Simulation summary

| Formula | Symmetry | Case | Theory | Result |
|---|---|---|---|---|
| La2Zn6In | P-3m1 | - | r²SCAN | volume-specific absorption cross-section σ_abs/V of a small sphere in H₂O (400–700 nm) 16 μm²/μm³; volume-specific absorption cross-section σ_abs/V of a small sphere in H₂O (700–1350 nm) 4.3 μm²/μm³ |
| Fe2LuO4 | C2/m, No. 12 | - | r²SCAN+U | dNN(Fe–O) 1.97 Å; dNN(Lu–O) 2.24 Å |
| AgNRuSr2 | P4/mmm, No. 123 | Mössbauer hyperfine parameters of 99Ru | r²SCAN | δIS (Ru, rel. to Ru metal) 0.04 mm/s; Ru quadrupole interaction eQV_zz -1.65 mm/s; ruthenium electric field gradient (Vzz) -21.2 ×10²¹ V/m²; asymmetry parameter η of the Ru EFG tensor 0.00 |
| B4EuOs4 | P4_2/n, No. 86 | - | r²SCAN | elastic constant C11 353 GPa; elastic constant C12 204 GPa; elastic constant C13 192 GPa; elastic constant C33 475 GPa; elastic constant C44 126 GPa; elastic constant C66 127 GPa |
| CoIrTaZn | F-43m, No. 216 | Mössbauer hyperfine parameters of 193Ir | r²SCAN | δIS (Ir, rel. to Ir metal) 1.18 mm/s |
| Al4Fe7Ge6 | Im-3m, No. 229 | - | r²SCAN | magnetic moment on the aluminum atom -0.08 Bohr magnetons; magnetic moment on the germanium atom -0.06 Bohr magnetons |
| Zn2Sn2Sb3P | C2 | - | r²SCAN+rVV10 | CBM effective mass 0.12 m0 |
| Cu2F8NaPr | I422, No. 97 | - | r²SCAN | energy offset ΔE to the next same-spin valence band 0.00 eV |
| Cl4HgPb2 | C2/m, No. 12 | - | r²SCAN+rVV10 | dNN(Pb–Cl) 2.78 Å; dNN(Pb–Hg) 3.29 Å |
| In2MgPt9 | P4/mmm, No. 123 | - | r²SCAN | V/N 15.8 Å3/atom |
| In6Te7 | P2_1/m, No. 11 | - | r²SCAN+rVV10 | DOS at the Fermi level 0.039 per eV per atom |
| CaSc4In5 | P4/mmm | - | r²SCAN | lightness (L*) 79; CIE a* 0.00; colour coordinate b* 1; C* 1 |
| K2N4NiO12 | Cc, No. 9 | - | r²SCAN+U | formation enthalpy -0.90 eV atom⁻¹ |
| Br4MnTl | P-1, No. 2 | - | r²SCAN+U+rVV10 shifted to the HSE06 gap | static refractive index n(0) 2.46; ε∞ 6.04; refractive index n (λ = 589 nm) 2.05; long-wavelength birefringence 0.649; Δn(589 nm) 1.031; direct absorption edge (α = 1 μm⁻¹) 1.16 eV |
| YHf2Fe9 | R-3m | - | r²SCAN | partial DOS of Y 4d states at EF per eV and Y atom 0.32; partial DOS of Hf 5d states at EF per eV and Hf atom 0.34; partial DOS of Fe 3d states at EF per eV and Fe atom 0.36 |
| AgMnTe2 | P21/m | - | r²SCAN+rVV10 | formation enthalpy -0.28 eV atom⁻¹ |
| SrY2PdO5 | P4/mbm | - | r²SCAN | average Bader volume of Sr 17.1 Å³; average Bader volume of Y 11.8 Å³; average Bader volume of Pd 16.2 Å³; average Bader volume of O 12.8 Å³ |
| BaMgPdSr | R3m, No. 160 | - | r²SCAN+rVV10 | average Bader volume of Ba 43.9 Å³; average Bader volume of Sr 41.8 Å³; average Bader volume of Mg 16.1 Å³; average Bader volume of Pd 49.7 Å³ |
| C18H20N6O10 | C2 | - | r²SCAN + spin-orbit coupling | spin-orbit-induced spin splitting in the valence band 0.00 meV; spin splitting of the conduction band 0.00 meV |
| ZrCoSi | Pnma | - | r²SCAN | elastic constant C44 125 GPa; elastic constant C55 107 GPa; elastic constant C66 116 GPa |
| InS5Sr2Ti | Cmc2_1, No. 36 | - | r²SCAN | total magnetic moment per atom 0.00 μB/atom |
| CuPtSc | Cmcm, No. 63 | - | r²SCAN | avg. Bader charge (Sc) 1.64 e; avg. Bader charge (Pt) -1.42 e; avg. Bader charge (Cu) -0.22 e |
| InPt4Ti | Cmcm, No. 63 | - | r²SCAN | DOS at the Fermi level 0.45 per eV per atom |
| CsCd4Sb3 | P4/mmm | - | r²SCAN+rVV10 | 5p orbital population per Cs atom (occupied states) 6.0; occupied Cs 5p band center relative to the Fermi level -9.50 eV; 4d orbital population per Cd atom (occupied states) 10; occupied Cd 4d band center relative to the Fermi level -9.23 eV; 5s orbital population per Sb atom (occupied states) 1.8; occupied Sb 5s band center relative to the Fermi level -9.22 eV |